vdW-DF-cx run on SrHOI in C2/m finished: shear modulus (Hill average) = 7.37 GPa, Young's modulus (Hill average) = 20.14 GPa, Poisson's ratio (Hill average) = 0.366
SevenNet-l3i5 (machine-learned potential) run on ScMn4P2 in P4_2/mnm finished: shear modulus (Hill average) = 64.23 GPa, Young's modulus (Hill average) = 173.5 GPa, elastic constant C11 = 240.5 GPa, elastic constant C12 = 142.4 GPa, elastic constant C13 = 183.1 GPa, elastic constant C33 = 273.8 GPa
MACE-MPA-0 (machine-learned potential) run on InPO4 in I-4 finished: shear modulus (Hill average) = 11.99 GPa, Young's modulus (Hill average) = 29.34 GPa, elastic constant C11 = 43.92 GPa, elastic constant C12 = -4.74 GPa, elastic constant C13 = 13.72 GPa, elastic constant C33 = 26.20 GPa
PET-OMAD-S (machine-learned potential) run on Cu3Au2Sn in C2 finished: shear modulus (Hill average) = 26.21 GPa, Young's modulus (Hill average) = 73.68 GPa, highest zone-centre vibration of the computed cell = 191.5 cm⁻¹, energy of mixing from Au5Sn and Cu5Sn in the R32 structure = -4.055 meV/atom, Poisson's ratio (Hill average) = 0.406, longitudinal speed of sound in a polycrystal = 3.567 km/s
PET-OMat-S (machine-learned potential) run on AgCu7 in P4/mmm finished: shear modulus (Hill average) = 40.46 GPa, Young's modulus (Hill average) = 110.2 GPa, elastic constant C11 = 191.8 GPa, elastic constant C12 = 85.10 GPa, elastic constant C13 = 122.5 GPa, elastic constant C33 = 148.6 GPa
SevenNet-l3i5 (machine-learned potential) run on V5WRu4 in P4/mmm finished: shear modulus (Hill average) = 49.34 GPa, Young's modulus (Hill average) = 139.4 GPa, elastic constant C11 = 339.1 GPa, elastic constant C12 = 234.4 GPa, elastic constant C13 = 231.7 GPa, elastic constant C33 = 338.3 GPa
PET-OMat-S (machine-learned potential) run on MgLi2SiS4 in I-42m finished: shear modulus (Hill average) = 20.85 GPa, Young's modulus (Hill average) = 54.10 GPa, elastic constant C11 = 68.47 GPa, elastic constant C12 = 40.76 GPa, elastic constant C13 = 32.02 GPa, elastic constant C33 = 57.57 GPa
r²SCAN run on Zr3Co3Zn2Hg in Amm2 (remark: doubtful) finished: shear modulus (Hill average) = 46.31 GPa, Young's modulus (Hill average) = 124.2 GPa, highest zone-centre vibration of the computed cell = 237.7 cm⁻¹, Poisson's ratio (Hill average) = 0.341, longitudinal speed of sound in a polycrystal = 4.613 km/s, transverse speed of sound in a polycrystal = 2.269 km/s
MACE-MPA-0 (machine-learned potential) run on SrCaAuAg in F-43m finished: shear modulus (Hill average) = 13.63 GPa, Young's modulus (Hill average) = 35.90 GPa, elastic constant C11 = 54.71 GPa, elastic constant C12 = 21.64 GPa, elastic constant C44 = 11.98 GPa, Poisson's ratio (Hill average) = 0.317
PET-OMAD-S (machine-learned potential) run on Ti6VMoC6N2 in Pm finished: shear modulus (Hill average) = 170.1 GPa, Young's modulus (Hill average) = 420.4 GPa, highest zone-centre vibration of the computed cell = 740.2 cm⁻¹, energy of mixing from Ti3MoC3N and Ti3VC3N in the R3m structure = -1.554 meV/atom, Poisson's ratio (Hill average) = 0.236, longitudinal speed of sound in a polycrystal = 9.230 km/s
MACE-MPA-0 (machine-learned potential) run on Sc2NiAs in Amm2 finished: shear modulus (Hill average) = 52.16 GPa, Young's modulus (Hill average) = 133.3 GPa, Poisson's ratio (Hill average) = 0.278, longitudinal speed of sound in a polycrystal = 5.706 km/s, transverse speed of sound in a polycrystal = 3.163 km/s, elastic Debye temperature = 401.8 K
rVV10 run on LiTlCl4 in C2/m finished: shear modulus (Hill average) = 9.59 GPa, Young's modulus (Hill average) = 24.86 GPa, Poisson's ratio (Hill average) = 0.296
PET-OMat-S (machine-learned potential) run on Ti4AuInC2 in P-6m2 finished: shear modulus (Hill average) = 74.78 GPa, Young's modulus (Hill average) = 189.6 GPa, elastic constant C11 = 252.6 GPa, elastic constant C12 = 79.28 GPa, elastic constant C13 = 77.52 GPa, elastic constant C33 = 249.8 GPa
MACE-MPA-0 (machine-learned potential) run on HfMn4As2 in P4_2/mnm finished: shear modulus (Hill average) = 61.85 GPa, Young's modulus (Hill average) = 159.9 GPa, elastic constant C11 = 186.9 GPa, elastic constant C12 = 90.16 GPa, elastic constant C13 = 98.15 GPa, elastic constant C33 = 213.6 GPa
PET-OMat-S (machine-learned potential) run on Ga4AlAs3Sb2 in R3m finished: shear modulus (Hill average) = 32.01 GPa, Young's modulus (Hill average) = 79.62 GPa, elastic constant C11 = 97.26 GPa, elastic constant C12 = 30.91 GPa, elastic constant C13 = 24.99 GPa, elastic constant C33 = 109.7 GPa
PET-OMat-S (machine-learned potential) run on Ga6PSb3As2 in C2 finished: shear modulus (Hill average) = 33.84 GPa, Young's modulus (Hill average) = 83.58 GPa, highest zone-centre vibration of the computed cell = 305.4 cm⁻¹, energy of mixing from Ga6PAs5 and Ga6PSb5 in the C2 structure = 26.20 meV/atom, Poisson's ratio (Hill average) = 0.235, Vickers hardness (empirical estimate) = 5.110 GPa